Simulation summary

Task: estimate the HSE06 on r2SCAN geometries result for an O atom (bonded to 1 Ga and 3 Zn at 1.88 to 2.05 Å) in amorphous phase of In-Ga-Zn-O with 3:2:1 cation stoichiometry (defect-free, quenched sample 8) (remark: such values missed their lab check; a learned potential made the glass).
Answer: C_Q(¹⁷O) -2.24 MHz

Task: estimate the HSE06 on r2SCAN geometries result for an O atom (bonded to 2 In and 1 Ga; 2.90 Å from the defect) at an O vacancy holding one H (charge -1; as H on metal; the missing O was bonded to 3 In; nearest metals In at 1.4 Å, In at 2.2 Å, In at 2.6 Å, In at 3.6 Å and Ga at 3.8 Å) in amorphous phase of In-Ga-Zn-O with 4:1:1 cation stoichiometry (remark: such values missed their lab check; a learned potential made the glass; metals trap two of the electrons, and in HSE06 such forms are almost never as stable as charge +1; includes a lasting rearrangement of the glass).
Answer: C_Q(¹⁷O) 5.87 MHz

Task: estimate the HSE06 on r2SCAN geometries result for an O atom (of a hydroxyl; neighbours Zn at 1.97 Å (which has 5 O), In at 2.18 Å (5 O); H at 0.974 Å; 0.97 Å from the defect) at interstitial H (charge -1; as a hydroxyl; nearest metals Zn at 2.5 Å, In at 2.6 Å, In at 2.6 Å, In at 2.7 Å and In at 3.1 Å) in amorphous In-Zn mixed oxide with a molar In-to-Zn ratio of 5:1 (remark: such values missed their lab check; a learned potential made the glass; it may ionize in a larger cell; metals trap two of the electrons, and in HSE06 such forms are almost never as stable as charge +1; includes a lasting rearrangement of the glass; the sign means little, as η is near 1).
Answer: C_Q(¹⁷O) 6.11 MHz and asymmetry parameter of the nuclear quadrupole interaction 0.82

Task: estimate the HSE06 on r2SCAN geometries result for an O atom (bonded to 2 In and 1 Ga; 3.02 Å from the defect) at interstitial H (charge -1; as H on metal; nearest metals Ga at 1.7 Å, In at 2.1 Å, Zn at 3.5 Å, Ga at 3.6 Å and Ga at 3.8 Å) in amorphous phase of In-Ga-Zn-O with 1:2:1 cation stoichiometry (remark: such values missed their lab check; a learned potential made the glass; usually not the lowest form at this charge; includes a lasting rearrangement of the glass).
Answer: C_Q(¹⁷O) 5.31 MHz

Q: What does HSE06 on r2SCAN geometries give for an O atom (bonded to 4 In at 2.09 to 2.27 Å) in amorphous In-Ga-Zn oxide (In:Ga:Zn = 10:1:1) (defect-free, quenched sample 7) (remark: such values missed their lab check; a learned potential made the glass)?
A: The C_Q(¹⁷O) is 2.80 MHz.

Task: estimate the HSE06 on r2SCAN geometries result for an O atom (bonded to 1 In and 2 Ga at 1.83 to 2.18 Å) (the higher in coupling of 2 such) in amorphous In-Ga mixed oxide with a molar In-to-Ga ratio of 1:5 (defect-free, quenched sample 6) (remark: such values missed their lab check; a learned potential made the glass).
Answer: C_Q(¹⁷O) 5.71 MHz

Task: estimate the r²SCAN result for an O atom (bonded to 2 In and 2 Zn; 3.91 Å from the defect) at interstitial H (charge +1; as a hydroxyl; nearest metals Ga at 2.5 Å, In at 2.5 Å, Ga at 2.8 Å, Zn at 2.9 Å and In at 2.9 Å) in amorphous In-Ga-Zn oxide (In:Ga:Zn = 2:1:3) (remark: such values missed their lab check; a learned potential made the glass).
Answer: C_Q(¹⁷O) 2.45 MHz and asymmetry parameter of the nuclear quadrupole interaction 0.73

Q: What does r²SCAN give for an O atom (bonded to 2 Ga and 1 Zn; 3.98 Å from the defect) at interstitial H (charge -1; as a hydroxyl; nearest metals Ga at 2.4 Å, Zn at 2.5 Å, Zn at 3.1 Å, Ga at 3.1 Å and Zn at 3.2 Å) in amorphous Ga-Zn mixed oxide with a molar Ga-to-Zn ratio of 2:1 (remark: such values missed their lab check; a learned potential made the glass; it may ionize in a larger cell; metals trap two of the electrons)?
A: The C_Q(¹⁷O) is 5.07 MHz and the asymmetry parameter of the nuclear quadrupole interaction is 0.78.

Task: estimate the HSE06 on r2SCAN geometries result for an O atom (bonded to 2 In and 2 Ga; 2.72 Å from the defect) at an O vacancy holding two H (charge +2; as one H on metal and a hydroxyl; the missing O was bonded to 3 Ga; nearest metals Ga at 1.9 Å, Ga at 2.0 Å, Ga at 2.4 Å, In at 3.3 Å and Ga at 3.3 Å) in amorphous In-Ga oxide (In:Ga = 1:1) (remark: such values missed their lab check; a learned potential made the glass).
Answer: C_Q(¹⁷O) 3.96 MHz

Task: estimate the HSE06 on r2SCAN geometries result for an O atom (bonded to 2 In and 1 Ga; 2.47 Å from the defect) at an O vacancy with one H 2.5 Å away (charge -1; as H on metal; the missing O was bonded to 3 In; the metals nearest to the vacant site are In at 1.9 Å, In at 2.2 Å, In at 2.4 Å, In at 2.5 Å and Ga at 3.6 Å) in amorphous In-Ga-Zn oxide (In:Ga:Zn = 5:1:6) (remark: such values missed their lab check; a learned potential made the glass; it may ionize in a larger cell; metals trap two of the electrons, and in HSE06 such forms are almost never as stable as charge +1; includes a lasting rearrangement of the glass).
Answer: C_Q(¹⁷O) 5.41 MHz

Task: estimate the r²SCAN result for an O atom (bonded to 3 In and 1 Zn at 2.10 to 2.27 Å) in amorphous In-Zn mixed oxide with a molar In-to-Zn ratio of 2:1 (defect-free, quenched sample 5) (remark: such values missed their lab check; a learned potential made the glass).
Answer: C_Q(¹⁷O) 2.65 MHz and asymmetry parameter of the nuclear quadrupole interaction 0.52

Task: estimate the LAK on r2SCAN geometries result for an O atom (bonded to 3 Ga; 3.68 Å from the defect) at an O vacancy with one H 3.9 Å away (charge -1; as H on metal; the missing O was bonded to 2 Ga and 1 Zn; the metals nearest to the vacant site are Zn at 1.2 Å, Ga at 1.8 Å, Ga at 2.2 Å, Zn at 3.1 Å and Zn at 3.6 Å) in amorphous phase of In-Ga-Zn-O with 1:3:2 cation stoichiometry (remark: such values missed their lab check; a learned potential made the glass; metals trap two of the electrons, and in HSE06 such forms are almost never as stable as charge +1; includes a lasting rearrangement of the glass).
Answer: C_Q(¹⁷O) 4.94 MHz

Q: What does LAK on r2SCAN geometries give for an O atom (bonded to 1 Ga and 2 Zn; 3.01 Å from the defect) at an O vacancy holding one H (charge -1; as H on metal; the missing O was bonded to 1 In, 1 Ga and 1 Zn; nearest metals Ga at 1.7 Å, In at 2.2 Å, Zn at 2.4 Å, Zn at 3.1 Å and Zn at 3.2 Å) in amorphous phase of In-Ga-Zn-O with 1:1:2 cation stoichiometry (remark: such values missed their lab check; a learned potential made the glass; it may ionize in a larger cell; metals trap two of the electrons, and in HSE06 such forms are almost never as stable as charge +1)?
A: The C_Q(¹⁷O) is 4.50 MHz.

Q: What does LAK on r2SCAN geometries give for an O atom (bonded to 2 In, 1 Ga and 1 Zn; 3.91 Å from the defect) at an O vacancy (charge +2; the missing O was bonded to 1 In and 2 Ga; nearest metals Ga at 1.9 Å, In at 2.0 Å, Ga at 2.2 Å, In at 2.9 Å and Ga at 3.6 Å) in amorphous In-Ga-Zn oxide (In:Ga:Zn = 2:3:1) (remark: such values missed their lab check; a learned potential made the glass; includes a lasting rearrangement of the glass)?
A: The C_Q(¹⁷O) is 3.01 MHz.

Q: What does r²SCAN give for an O atom (bonded to 1 In and 3 Zn at 1.93 to 2.15 Å) in amorphous In-Ga-Zn oxide (In:Ga:Zn = 3:1:1) (defect-free, quenched sample 6) (remark: such values missed their lab check; a learned potential made the glass)?
A: The C_Q(¹⁷O) is -1.52 MHz and the asymmetry parameter of the nuclear quadrupole interaction is 0.47.

Q: What does HSE06 on r2SCAN geometries give for an O atom (bonded to 1 In and 2 Ga; 2.75 Å from the defect) at an O vacancy holding one H (charge -1; as H on metal; the missing O was bonded to 1 In, 1 Ga and 1 Zn; nearest metals Ga at 1.7 Å, In at 2.0 Å, Zn at 2.2 Å, Ga at 3.2 Å and Ga at 3.7 Å) in amorphous phase of In-Ga-Zn-O with 1:4:1 cation stoichiometry (remark: such values missed their lab check; a learned potential made the glass; metals trap two of the electrons, and in HSE06 such forms are almost never as stable as charge +1)?
A: The C_Q(¹⁷O) is 6.21 MHz.

Task: estimate the r²SCAN result for an O atom (bonded to 4 In; 3.04 Å from the defect) at an O vacancy holding one H (charge +1; as H on metal; the missing O was bonded to 4 In; nearest metals In at 2.1 Å, In at 2.1 Å, In at 2.4 Å, In at 2.5 Å and In at 3.5 Å) in non-crystalline In2O3 (remark: such values missed their lab check; a learned potential made the glass).
Answer: C_Q(¹⁷O) 1.31 MHz and asymmetry parameter of the nuclear quadrupole interaction 0.83

Task: estimate the HSE06 on r2SCAN geometries result for an O atom (bonded to 3 Ga; 2.79 Å from the defect) at interstitial H (charge -1; as a hydroxyl; nearest metals Ga at 2.4 Å, Ga at 2.5 Å, Zn at 2.8 Å, Ga at 2.9 Å and Ga at 3.0 Å) in amorphous Ga-Zn mixed oxide with a molar Ga-to-Zn ratio of 5:1 (remark: such values missed their lab check; a learned potential made the glass; metals trap two of the electrons; includes a lasting rearrangement of the glass).
Answer: C_Q(¹⁷O) 5.56 MHz

Q: What does r²SCAN give for an O atom (bonded to 2 In and 1 Zn; 3.79 Å from the defect) at an O vacancy holding two H (charge 0; as two H on metals; the missing O was bonded to 2 In, 1 Ga and 1 Zn; nearest metals In at 2.0 Å, Ga at 2.3 Å, Zn at 2.6 Å, In at 2.6 Å and Zn at 3.5 Å) in amorphous InGaZnO4 with a low mass density of 4.75 g cm⁻³ (remark: such values missed their lab check; a learned potential made the glass; includes a lasting rearrangement of the glass)?
A: The C_Q(¹⁷O) is 4.93 MHz and the asymmetry parameter of the nuclear quadrupole interaction is 0.62.

Q: What does LAK on r2SCAN geometries give for an O atom (bonded to 1 Ga and 2 Zn; 3.45 Å from the defect) at an O vacancy (charge +2; the missing O was bonded to 2 Ga and 1 Zn; nearest metals Zn at 2.0 Å, Ga at 2.2 Å, Ga at 2.9 Å, Zn at 3.3 Å and Ga at 3.5 Å) in amorphous Ga-Zn mixed oxide with a molar Ga-to-Zn ratio of 1:1 (remark: such values missed their lab check; a learned potential made the glass)?
A: The C_Q(¹⁷O) is 3.71 MHz.

Task: estimate the LAK on r2SCAN geometries result for an O atom (bonded to 1 Ga and 3 Zn; 2.74 Å from the defect) at interstitial H (charge -1; as H on metal; nearest metals Zn at 1.6 Å, Zn at 2.0 Å, Zn at 2.4 Å, Ga at 2.5 Å and Ga at 2.9 Å) in amorphous Ga-Zn mixed oxide with a molar Ga-to-Zn ratio of 1:2 (remark: such values missed their lab check; a learned potential made the glass; usually not the lowest form at this charge; includes a lasting rearrangement of the glass).
Answer: C_Q(¹⁷O) -2.41 MHz

Task: estimate the r²SCAN result for an O atom (bonded to 1 In and 2 Ga; 2.96 Å from the defect) at an O vacancy (charge +2; the missing O was bonded to 1 In and 2 Ga; nearest metals Ga at 2.0 Å, Ga at 2.1 Å, In at 2.2 Å, Ga at 3.3 Å and Ga at 3.5 Å) in amorphous In-Ga oxide (In:Ga = 1:2) (remark: such values missed their lab check; a learned potential made the glass).
Answer: C_Q(¹⁷O) 5.33 MHz and asymmetry parameter of the nuclear quadrupole interaction 0.27

Task: estimate the HSE06 on r2SCAN geometries result for an O atom (bonded to 1 In and 3 Zn at 1.92 to 2.30 Å) in amorphous phase of In-Ga-Zn-O with 1:1:4 cation stoichiometry (defect-free, quenched sample 5) (remark: such values missed their lab check; a learned potential made the glass).
Answer: C_Q(¹⁷O) -2.05 MHz

Task: estimate the LAK on r2SCAN geometries result for an O atom (of a hydroxyl; neighbours In at 2.17 Å (which has 5 O), Zn at 2.18 Å (5 O), In at 2.36 Å (5 O); H at 0.985 Å; 0.98 Å from the defect) at interstitial H (charge -1; as a hydroxyl; nearest metals Zn at 2.5 Å, Zn at 2.5 Å, In at 2.6 Å, In at 2.9 Å and In at 3.1 Å) in amorphous In-Zn mixed oxide with a molar In-to-Zn ratio of 1:1 (remark: such values missed their lab check; a learned potential made the glass; it may ionize in a larger cell; metals trap two of the electrons, and in HSE06 such forms are almost never as stable as charge +1; includes a lasting rearrangement of the glass).
Answer: C_Q(¹⁷O) -5.15 MHz and asymmetry parameter of the nuclear quadrupole interaction 0.31